Simulation summary

Zr2Hf3N5 in #166, neutral missing Zr atom, 30-atom supercell, referenced to the pure elements by AM05 (remark: doubtful: it includes the strain energy of another functional's geometry) => formation energy 3.4 eV
Pt2Si3 in #194, neutral Pt-on-Si antisite defect (6-fold site), 30-atom supercell, Si-rich conditions by PET-MAD-S 1.6 (machine-learned potential) => formation energy 1.4 eV
SnPbO3 in #63, neutral missing Sn atom, 30-atom supercell, referenced to the pure elements by optB88-vdW (remark: doubtful: it includes the strain energy of another functional's geometry) => formation energy 7.9 eV
BaSr3 in Fm-3m, neutral Ba vacancy, 32-atom cell, Ba-rich by MACE-MPA-0 (machine-learned potential) => formation energy 0.8 eV
Sn3Ba in #194, neutral missing Sn atom, 24-atom supercell, Sn-rich conditions by DFT (PBEsol) => formation energy 0.6 eV
ScYSi2O7 in #5, neutral missing O atom (site 1 of 4), 33-atom supercell, referenced to the pure elements by WC (remark: doubtful: it includes the strain energy of another functional's geometry) => formation energy 6.1 eV
WSe2, neutral missing Se atom in a sheet, 36-atom supercell, W-rich conditions by PW91 (remark: doubtful: it includes the strain energy of another functional's geometry) => formation energy 1.5 eV
BiSbTe3 in #26, neutral Te-on-Bi antisite defect (site 1 of 2), 40-atom supercell, referenced to the pure elements by r2SCAN+D4 (remark: doubtful: it includes the strain energy of another functional's geometry) => formation energy 1.3 eV
Zn3Cd2MgO6 in #156, neutral Mg interstitial, 36-atom supercell, referenced to the pure elements by PET-OMat-S (machine-learned potential) => formation energy -0.7 eV
Hg4S2TeSe in P-4m2, neutral Se-on-Te antisite, 32-atom cell, from the pure elements by PET-MAD-S 1.6 (machine-learned potential) => formation energy -0.2 eV
rocksalt MgO, neutral O interstitial, 54-atom supercell, Mg-rich conditions by PW91 (remark: doubtful: it includes the strain energy of another functional's geometry) => formation energy 8.6 eV
CuCoAl2 in P4/mmm, neutral Cu-on-Al antisite, 32-atom cell, from the pure elements by optB88-vdW (remark: doubtful: it includes the strain energy of another functional's geometry) => formation energy 0.8 eV
Mo2SeTe3 in #156, neutral missing Te atom (site 2 of 6), 36-atom supercell, referenced to the pure elements by r2SCAN+rVV10 (remark: doubtful: it includes the strain energy of another functional's geometry) => formation energy 2.0 eV
In3Ni2 in #164, neutral missing In atom (6-fold site), 30-atom supercell, Ni-rich conditions by DFT (PBE) (remark: doubtful: it includes the strain energy of another functional's geometry) => formation energy 1.5 eV
SnRb2F6 in #147, neutral missing F atom, 27-atom supercell, referenced to the pure elements by DFT (PBE) => formation energy 4.5 eV
TaNb3 in Fm-3m, neutral H interstitial, 32-atom cell, Ta-rich by PET-OMat-S (machine-learned potential) => formation energy -0.4 eV
W2S3Se in #156, neutral Se-on-W antisite defect (next to 3 S and 3 Se), 24-atom supercell, referenced to the pure elements by rev-vdW-DF2 => formation energy 5.7 eV
MgCu2-type YPt2, neutral missing Y atom, 24-atom supercell, Y-rich conditions by MACE-MPA-0 (machine-learned potential) => formation energy 1.8 eV
K2GeAs2 in #72, neutral missing As atom, 30-atom supercell, referenced to the pure elements by DFT (PBE) => formation energy 1.4 eV
ZrHf2S4Te2, neutral Zr-on-Hf antisite defect in a sheet, 36-atom supercell, referenced to the pure elements by DFT (PBEsol) => formation energy 0.0 eV
Sn2GeS2Se4, neutral Sn-on-Se antisite defect (site 3 of 4) in a sheet, 27-atom supercell, referenced to the pure elements by DFT-LDA (remark: doubtful: it includes the strain energy of another functional's geometry) => formation energy 0.3 eV
Sn2Hf2S7Se in #8, neutral missing S atom (site 4 of 5), 24-atom supercell, referenced to the pure elements by DFT (PBEsol) => formation energy 1.5 eV
Al2S3 in R-3c, neutral H interstitial, 40-atom cell, S-rich by PET-MAD-S 1.6 (machine-learned potential) => formation energy 1.1 eV
VBrCl in Cm, neutral Cl-on-Br antisite, 36-atom cell, from the pure elements by PBE+D3(BJ) => formation energy -0.4 eV